crystal  symmetry  case  method  remark  result
Ga7AlP7As  Cm  Ge substituting for P (site 1 of 7), 1 in 14  DFT (PBEsol)  doubtful  net spin magnetization integrated over the cell 0.332 Bohr magnetons; maximum atom-resolved spin moment 0.062 Bohr magnetons
Ag₃Y₃Si₂Ge  P31m  Si-site Sb, 1 in every 6 substituted  PET-MAD-S 1.6 (machine-learned potential)  -  substitution energy -0.4 eV
AlCo₂Si₂  P3̄m1  Al-site Zr, 1 in every 9 substituted  DFT (r2SCAN)  -  density of states N(E) averaged over approximately EF ± 0.4 eV 0.306 states/eV per atom
MoWNbS₆  P3m1  S-site As (site 1 of 6), 1 in every 24 substituted  MACE-MPA-0 (machine-learned potential)  doubtful: it includes the strain energy of another functional's geometry  substitution energy 1.5 eV
CoMo₃V₄  P4/mmm  Mo-site Mn (8-fold site), 1 in every 12 substituted  DFT (PBEsol)  -  unit cell dimension a 3.003 Å; unit-cell parameter c 11.80 Å; average of the 8 shortest interatomic distances from the doping site 2.581 Å; change in cell volume per atom -1.122 %
SnGaZnSb₃  Imm2  (100) face, 8.8 Å thick film  DFT (PBEsol)  -  surface energy per unit area 0.5 J m-2
YPd3Se4  Pm-3n  -  AM05  -  calculated energy gap between occupied and unoccupied states 0.000 eV
Pd₅La₃Si  C2/m  -  DFT (r2SCAN)  -  unit cell dimension a 10.72 Å; length of lattice vector b 13.19 Å; unit-cell parameter c 7.486 Å